With r2SCAN molecular dynamics, we obtain for the recoil ejection of O from the surface of monoclinic HfO₂(001), bare and reconstructed (kick along the outward normal to the O atom, which has 4 O-Hf bonds to the surface and lies 2.13 Å below the highest atom, 1.06 nm² cell at 0 K, one trajectory after a recoil of 13.89 eV) a kinetic energy of O along the surface normal at t = 4.23 fs of 12.60 eV, a kinetic energy of O along the surface normal at t = 8.79 fs of 10.25 eV, a kinetic energy of O along the surface normal at t = 12.97 fs of 8.54 eV, a kinetic energy of O along the surface normal at t = 18.6 fs of 6.20 eV, a kinetic energy of O along the surface normal at t = 25.14 fs of 4.82 eV and a kinetic energy of O along the surface normal at t = 31.26 fs of 3.63 eV.
Calculations on the reaction Ir(MeCp)(chd)* → Ir(MeCp)* + chd* on Ir(111) precovered with 1.2 (MeCp) per nm² (1.61 nm² cell, chd: 1,3-cyclohexadiene) with r2SCAN+rVV10//rev-vdW-DF2 (remark: the same calculation in rev-vdW-DF2 missed its lab check on clean surfaces' barriers; the path may rise further; only an estimate, as no saddle converged) yield an activation barrier relative to the adsorbed reactant of 0.90 eV.
Calculations on a Ga vacancy near the interface between SiO₂ and GaN(1-100) (6.3 Å into the GaN from interface 1, at a site bonded to 4 N) with HSE06 (remark: one site in one model) yield a net spin moment of the cell at charge 0 of 3 μB, a smallest N-N interatomic distance across the vacant site (charge state 0) of 3.42 Å and a max. Hirshfeld spin per atom (N, q = 0) of 0.64 μB.
Calculations on grain-boundary Zn in fcc Cu (Σ9 asymmetric tilt, planes (111)/(-1-15), axis [1-10]) (one solute atom per 1.00 nm²) with RPBE (remark: only its sign in r2SCAN was checked against measurements) yield a Rice-Wang change in work of separation per solute atom, solute at its most stable site on either fracture surface (negative if embrittling) of -0.14 eV.
Calculations on gaseous BCl2(iPr-amd) (name: dichloro(N,N'-diisopropylacetamidinato)borane) with ωB97M-V//ωB97X-D3(BJ) yield a ΔE_relax (cation, neutral geometry → cation geometry) of -0.25 eV.
Calculations on Ag_W in a-W₃₉Si₂₃N₃₈ (mean over sites) with RPBE on r2SCAN geometries (remark: not checked against measurements; a learned potential made the glass) yield a substitutional defect formation energy (bulk Ag and bulk W reservoirs) of 1.12 eV.
With r2SCAN, we obtain for Al₃Ir (P6₃/mmc) (Na3As-type structure, in shear on (0001) along [-12-10], other stresses relaxed) (remark: past the first instability in r2SCAN) an E_strain at shear strain γ = 21% of 113.2 meV atom⁻¹, an E_strain at shear strain γ = 24.5% of 146.2 meV atom⁻¹, an E_strain at shear strain γ = 28% of 180.4 meV atom⁻¹, an E_strain at shear strain γ = 31.5% of 214.5 meV atom⁻¹ and an E_strain at shear strain γ = 35% of 245.2 meV atom⁻¹.
Calculations on the second intermediate in the aqueous oxidation of the Ge-Si bond of Ge(OH)3-SiH3 (a cluster model of SiGe) by H2O2 with HCl (3 further explicit waters, etchant at 1 mol/L, its parts already together, multistep oxidation; at this point: with the bond broken and nothing in its place) with ωB97M-V/SMD//B3LYP-D4 yield a q_IAO(central Ge) of 0.93 e and an IAO charge on the leaving Si of 0.97 e.
With r2SCAN on HSE06 geometries, we obtain for Bi on Si's site next to interstitial Si in diamond cubic Si (Fd-3m) (charge 0, spin 1/2, about Cs symmetry, nucleus: Bi with 5 Si at 2.53 to 3.06 Å, part of the defect and with the most spin) a Voronoi atomic spin population ρ of 0.381 electrons.
With PBEsol, we obtain for rock-salt MgO with 2 Zr for Mg and 2 Mg vacancies in 16 formula units (lowest arrangement found, stress-free, space group C2/m) (remark: not checked against measurements) a frequency of the lowest optical mode at Γ in the 30-atom cell without LO-TO splitting of 157 cm⁻¹ and a highest Γ-point optical phonon frequency (30-atom cell, without LO-TO splitting) of 701 cm⁻¹.
With PBEsol, we obtain for polar orthorhombic (Pca21) ZrO2 with Mg on 6.25% of the cation sites and Ta on 12.5% of the cation sites (stress-free, one quasi-random Zr26Ta4Mg2O64 cell) (remark: not checked against measurements) a calculated band gap (counting any defect levels) of 3.45 eV.
With r2SCAN+rVV10 on rev-vdW-DF2 geometries, we obtain for an ordered monolayer of the thiol C4H10S (R-SH → RS* + H*, R = butyl, H* on a surface anion) on clean GaN(10-10) surface (4.06 molecules per nm², 2 per cell) (remark: not checked against measurements) a SAM formation energy per molecule vs the unfunctionalized surface and gas-phase precursor (negative if exothermic) of -3.16 eV.
With B3LYP-D4/C-PCM with no outer waters, we obtain for [Au(C₃H₂O₄)₂]- in aqueous media (square planar, singlet, ligand bound by 4 carboxyl O; ligand, in any protonation state: malonate) a zero-point energy of 289.3 kJ/mol and a coordination number of the Au center of 4.
With r2SCAN molecular dynamics, we obtain for one impact of a neutral 25 eV Ar atom on α-quartz SiO₂(0001) slab carrying 9.7 geminal silanols per nm², onto which 2.8 HF per nm² were placed (incident along the normal, aimed at a point 0.1 Å from the highest Si atom, on a line that passes 1.57 Å from H 1.6 Å above the top and 1.78 Å from O 1.6 Å above the top, slab at 0 K, depths below the host's highest atom, negative above it) (remark: the total energy wasn't well conserved; one trajectory, not a mean) a projectile KE after 37.1 fs of 10.23 eV, a projectile KE after 40.1 fs of 7.07 eV, a projectile KE after 99.8 fs of 1.19 eV, a projectile KE after 196.9 fs of 0.82 eV, a projectile KE after 258.3 fs of 0.82 eV and a projectile KE after 351.9 fs of 0.79 eV.
Calculations on a single Co adatom on monolayer WSe2 under 1.5% of biaxial tension with r2SCAN+rVV10 (remark: this method missed its lab check on metal adatoms; the adatom is metastable, as it's lower once it enters or rearranges the surface) yield an Ead, free-atom reference (negative for exothermic adsorption) of -1.792 eV.
With HSE06-D3(BJ)//r2SCAN+rVV10, we obtain for the etch step *Sn + *OH + HF(g) → *Sn-F + H2O(g) (HF turning OH into H2O) on hydroxylated rutile SnO2(110), with 4.7 terminal OH and 4.7 bridging OH per nm² (1.29 nm² cell) (remark: sensitive to the slab's thickness) a calculated E_gap (thin slab, incl. surface states, before reaction) of 3.36 eV, an energy of the highest occupied state of the initial slab, referenced to vacuum of -8.41 eV, a position of the slab's lowest empty level prior to reaction, with the vacuum level set to zero of -5.05 eV, a calculated band gap Eg of the thin slab after reaction (surface states included, any gas-phase product removed) of 3.33 eV, a top of the slab's occupied states relative to vacuum at the end of the step, with any evolved gas removed of -8.58 eV and a vacuum-referenced energy of the slab's lowest unoccupied state after reaction and desorption of any volatile product of -5.24 eV.
Calculations on Co(Me-amd)2 adsorbed on Si-terminated CoSi2(111) precovered with 8.1 H per nm² (1.49 nm² cell, Me-amd: N,N'-dimethylacetamidinate) with r2SCAN+rVV10//rev-vdW-DF2 (remark: the same calculation in rev-vdW-DF2 missed its lab check on clean surfaces; it may split as it lands; the layer has a lower arrangement that the search missed; may be bound too weakly, as this method favours another spin) yield a binding energy to the surface (negative if bound) of -4.13 eV.
Calculations on a Ga atom (bonded to 4 O; 3.13 Å from the defect) at an O vacancy (charge +2; the missing O was bonded to 3 Ga; nearest metals Ga at 1.9 Å, Ga at 2.2 Å, Ga at 2.6 Å, In at 2.8 Å and Ga at 3.1 Å) in amorphous In-Ga mixed oxide with a molar In-to-Ga ratio of 1:2 with LAK on r2SCAN geometries (remark: such values missed their lab check; a learned potential made the glass; includes a lasting rearrangement of the glass) yield a ⁷¹Ga C_Q of 25.2 MHz.
Calculations on the complex formed by substitutional Mg on the Al site and a H interstitial in theta-Al₂O₃ (C2/m) (charge -1, spin 1/2, on the Al site with 6 O at a mean 1.93 Å, about C1 symmetry, nucleus: O with 1 H at 1.43 Å, 2 Al at 1.75 to 1.87 Å and 1 Mg at 2.06 Å, 1.43 Å from the atom with the most spin) with HSE06 (remark: this charge is never the stable one) yield an integrated p spin density inside the atomic PAW sphere of 0.169 electrons.
With rev-vdW-DF2, we obtain for SiH₂Cl on the Si-terminated (10-12) surface of TaSi₂ precovered with 7.9 Br/nm² (1.53 nm² cell) (remark: the surface itself rearranges; the layer rearranges into a higher form than its reference, and a lower one may exist; an adsorbed state may be short-lived; the layer has a lower arrangement that the search missed; may include a further rebuilding of the surface) a shortest bond from adsorbate Si to surface Si of 2.40 Å, a maximum Si-H bond length within the adsorbate of 1.49 Å and an adsorbate Si–Cl bond length of 2.08 Å.
Calculations on the gas-phase protolysis Al(CH3)2Cl + CH3CH(CH3)OH → Al(CH3CH(CH3)O)(CH3)Cl + CH4 with ωB97X-D3(BJ) yield a S(TS) − S(separated reactants) at 298 K and 1 bar on the singlet spin surface of -186.5 J/(mol K) and a ΔZPVE from the separated reactants to the singlet TS of -3.6 kJ/mol.
With PBE0-D3(BJ)//ωB97X-D3(BJ), we obtain for the gas-phase dissociative ionization e⁻ + IrCp(vtms) → IrCp + SiMe3(vinyl)⁺ + 2 e⁻ (vtms: vinyltrimethylsilane) (remark: not checked against measurements) a thermochemical onset at 0 K of 12.45 eV.
With ωB97M-V/SMD//B3LYP-D4, we obtain for the aqueous W–O cleavage intermediate of WO₂(OH)-OWO₂OH (cluster model for WO₃) with HF as the attacking reagent (1 further explicit water, etchant at 1 mol/L, a path on which the metal first binds the new group; at this point: with the bond whole and a new group other than water on the metal) a WBI(W–O_leaving) of 0.66, a q_IAO(central W) of 2.10 e, an IAO charge on the leaving O of -0.81 e and a Wiberg bond order of the new W–F bond of 0.62.
With r2SCAN, we obtain for an O atom (neighbours Zn at 1.97 Å (which has 3 O), Zn at 1.99 Å (4 O), In at 2.12 Å (6 O), Zn at 2.15 Å (4 O); H at 2.24 Å; 2.04 Å from the defect) at an O vacancy with one H 4.2 Å away (charge -1; as H on metal; the missing O was bonded to 4 Zn; the metals nearest to the vacant site are Zn at 1.5 Å, Zn at 1.7 Å, In at 2.1 Å, Zn at 2.7 Å and Zn at 3.3 Å) in a-InGaZnO (In:Ga:Zn = 1:1:4) (remark: not checked against measurements; a learned potential made the glass; it may ionize in a larger cell; metals trap two of the electrons, and in HSE06 such forms are almost never as stable as charge +1; without the cell's charged background, about 0.2 eV higher per unit of positive charge; with the core hole its sign may differ) a ΔEB(O 1s, initial state) with respect to the pristine-film O average of -0.45 eV and an initial-state O 1s core-level binding energy shift relative to the same atom in the defect-free structure of -0.74 eV.
Calculations on substitutional Co on the Ti site in tetragonal TiSrO₃ (net spin 1 μB at charge 0 and 2 μB at charge -1, in a metastable form at charge -1) with r2SCAN (remark: the spin is unsure; a lower electronic state was found; depends on the cell's size; may include a distortion of the host itself; such energies were too low in their lab check) yield a photon energy of vertical emission on electron capture at charge 0, if radiative of 0.17 eV, a vertical defect-to-conduction-band transition energy, initial charge -1 of 2.05 eV, an Eem for hole capture at q = -1 (vertical, if radiative) of 0.25 eV and a Franck-Condon photoionization energy for hole release from charge 0 of 2.13 eV.
Calculations on (B, H) co-doped anatase TiO₂ (1 B_Ti + 1 H_i in 16 f.u.) (lowest arrangement found, stress-free, space group P1, the ideal anatase cell's axes a ≤ b, single domain at 0 K and fixed strain) with PBEsol (remark: the same calculation in r2SCAN+rVV10 missed its lab check) yield an average static dielectric constant of 46.7, a static dielectric tensor component εaa of 58.3, a zero-frequency dielectric constant for E ∥ b of 55.2 and a zero-frequency relative permittivity for E ∥ c of 26.6.
With G0W0@ωB97X-D3(BJ)//ωB97X-D3(BJ), we obtain for gaseous GaCl(NMe2) (name: chloro(dimethylamido)gallium) (remark: not checked against measurements) a binding energy of occupied level 7 counted down from the HOMO, degenerate levels counted once of 13.4 eV, a binding energy of occupied level 8 counted down from the HOMO, degenerate levels counted once of 13.7 eV, a binding energy of occupied level 9 counted down from the HOMO, degenerate levels counted once of 14.1 eV, a binding energy of occupied level 10 counted down from the HOMO, degenerate levels counted once of 14.2 eV, a binding energy of occupied level 11 counted down from the HOMO, degenerate levels counted once of 15.4 eV and a binding energy of occupied level 12 counted down from the HOMO, degenerate levels counted once of 15.7 eV.
Calculations on the mean spectrum of 8 random O atoms in a-InGaZnO (In:Ga:Zn = 2:2:1) (defect-free, quenched sample 6, 1 eV broadening, energy scale calibrated to ZnO's measured peak) with r2SCAN with half a core hole (remark: such values missed their lab check; a learned potential made the glass) yield an O K-edge XANES onset energy at σ = 0.25 Mb of 531.83 eV, a centroid energy of the O K-edge absorption spectrum between 528 and 548 eV of 538.87 eV, an energy position of peak 1 of 2 in the O K-edge X-ray absorption near-edge structure of 534.3 eV and an energy position of oxygen K-edge XANES peak 2 of 2 of 538.3 eV.
Calculations on a 5-atom In cluster on monolayer 1T-SnS2 (unreacted with the surface) with r2SCAN+rVV10 (remark: this method missed its lab check) yield a heaped or upright minus flat-lying energy difference of -0.04 eV.
With r2SCAN, we obtain for an O atom (bonded to 4 Zn; 3.95 Å from the defect) at interstitial H (charge -1; as H on metal; nearest metals Zn at 1.6 Å, Zn at 1.7 Å, Zn at 2.0 Å, Zn at 2.6 Å and Zn at 3.4 Å) in amorphous In-Zn oxide (In:Zn = 1:3) (remark: such values missed their lab check; a learned potential made the glass; usually not the lowest form at this charge) a ¹⁷O quadrupole coupling constant (C_Q) of -1.84 MHz and an asymmetry ηQ of the quadrupole coupling tensor of 0.74.
Calculations on an O vacancy with added H near the interface of Al2SiO5 on GaN(0001) (1.1 Å into the amorphous Al2SiO5 from interface 2, the N face, (000-1), of GaN against Al2SiO5) with r2SCAN (remark: one site in one model; the passivant doesn't stay bonded at the defect; includes a wider rearrangement of the stack; its depth differs with its charge; the same calculation in HSE06 missed its lab check) yield an Et − Ev (+3/+1), GaN of 1.72 eV.
Calculations on the 14 O atoms (those within 4 Å of the defect) at an O vacancy holding one H (charge -1; as H on metal; the missing O was bonded to 2 In, 1 Ga and 1 Zn; nearest metals Ga at 2.1 Å, In at 2.1 Å, Zn at 2.5 Å, In at 2.5 Å and In at 3.6 Å) in a-InGaZnO (In:Ga:Zn = 3:2:1) with r2SCAN (remark: not checked against measurements; a learned potential made the glass; metals trap two of the electrons, and in HSE06 such forms are almost never as stable as charge +1; includes a lasting rearrangement of the glass; without the cell's charged background, about 0.2 eV higher per unit of positive charge) yield an average O 1s XPS binding-energy shift (initial-state approximation, referenced to the same atoms without the defect) of -0.17 eV.